Simulation summary

Sc3ZrTi2Co6 in Cmmm was studied in PBEsol, where its energy relative to the composition-weighted average of ScTiCo2 and ScZrCo2 in their P4/mmm forms equals 9.345 meV atom⁻¹, its polycrystalline Poisson's ratio ν (Hill average) equals 0.311, its speed of sound (longitudinal, polycrystalline) equals 5.824 km s⁻¹, its S-wave velocity of the polycrystalline material equals 3.052 km s⁻¹ and its θ_D from elastic constants equals 419.7 K.